First-principles data

Formula; Space group; Case; Theory; Remark; Result
amorphous In-Ga oxide (In:Ga = 1:1); -; "In atom (with a share of the trapped electrons; neighbours O at 2.12, 2.34, 2.34, 2.40 and 2.43 Å; nearest metal In at 2.93 Å; 4.24 Å from the defect) at interstitial H (charge -1; as a hydroxyl; nearest metals Ga at 2.5 Å, In at 2.6 Å, Ga at 2.8 Å, In at 3.2 Å and In at 3.3 Å)"; HSE06 on r²SCAN geometries; "such values missed their lab check, which had only other elements; a learned potential made the glass; metals trap two of the electrons, and in HSE06 such forms are almost never as stable as charge +1"; "indium-115 quadrupolar coupling C_Q -283 MHz; η (EFG) 0.45"
gaseous Bi(vinyl)⁺; -; doublet, cation of: vinylbismuth; ωB97X-D3(BJ); -; "Bi partial atomic charge (Hirshfeld) 0.86 e; q_Hirshfeld(vinyl) 0.14 e; Hirshfeld atomic spin population of bismuth 0.95; sum of Hirshfeld atomic spin populations over the vinyl ligand 0.05"
gaseous SeOCl; -; name: chlorooxoselenium; ωB97M-V without VV10//ωB97X-D3(BJ); -; total dipole moment 2.41 D
TaLiO3; R3c; LiNbO3 structure, under uniaxial tensile stress along [0001]; GGA-PBEsol; "not checked against measurements; in r2SCAN an instability sets in before the peak"; engineering strain corresponding to the ideal tensile strength 20 %
Si-N bond breaking by acid hydrolysis (H3O⁺ in water, Si3N4 cluster model Si(NH2)(OH)2-NH2); -; plus 3 explicit H2O, etchant conc. 1 M, proceeding associatively; LC-ωPBE-D3(BJ)/SMD//B3LYP-D4; this method missed its lab check; relative free energy of the product complex (PC) at 25 °C, with the sum of the isolated reactants set to zero -94.0 kJ/mol
SiCl2N(CH3)2(ads) → N(CH3)2(ads) + SiCl2(ads) on C54-phase TiSi2(111) with Si termination; -; -; RPBE//rev-vdW-DF2; -; reaction barrier measured from the adsorbed reactant 0.56 eV
second intermediate in the aqueous cleavage of the Si-O bond of SiF2-O in the ring SiF2O(SiH2O) (a cluster model of strained SiO2) by HF; -; "3 further explicit waters, etchant at 1 mol/L, associative path; at this point: adduct"; ωB97M-V/SMD//B3LYP-D4; -; "Si–O(leaving group) Wiberg bond index 0.58; charge of the central Si in Knizia's intrinsic atomic orbital scheme 1.97 e; IAO charge on the leaving O -1.06 e"
rearrangement of Ti(NH2)I2* into Ti(HI)(NH)I* on the N/Ti termination of TiN(100); -; -; r²SCAN+rVV10//rev-vdW-DF2; this method puts whole depositions too far uphill; reaction energy with each species adsorbed separately 2.39 eV
CHCCHCC(ads) on Ru(0001); -; -; rev-vdW-DF2; this method missed its lab check; formation energy with CH4(g) and H2(g) as reference states 5.15 eV
β1-ZnNi; P4/mmm; relaxed using the r2SCAN functional; PBEsol + Boltzmann transport with a constant mean free path; not checked against measurements; "transverse Lorentz-force magnetoresistance Δρ/ρ (mean over three axes, B × MFP = 100 T nm) 0.47 %; transverse Lorentz-force magnetoresistance Δρ/ρ (mean over three axes, B × MFP = 1000 T nm) 16 %; orbital Δρ∥/ρ0 averaged over three axes at Bℓ = 100 T·nm 0.087 %; orbital Δρ∥/ρ0 averaged over three axes at Bℓ = 1000 T·nm 2.1 %"
diamond cubic Si; Fd-3m; Be on Si's site, charge -1, spin 1/2, about C3v symmetry, nucleus: Si with 3 Si at 2.36 Å and 1 Be at 2.37 Å, with the most spin; DD-PBE0 on HSE06 geometries; "probably depends on the cell's size; the isotropic part lacks core polarization"; "isotropic part of the ²⁹Si hyperfine tensor -82.8 MHz; anisotropic part b of the silicon-29 hyperfine interaction (where A∥ = a + 2b) -21.8 MHz"
interstitial H in a TiN(001)/a-HfO2/TiN(001) stack with an excess of 5.2 O per nm²; -; at a depth of 3.2 Å into the electrode from interface 1, 8.6×10¹³ cm⁻²; r2SCAN meta-GGA; "one site in one model; not checked against measurements"; formation energy at the metal gate Fermi level, chemical potential from H2 molecules 2.32 eV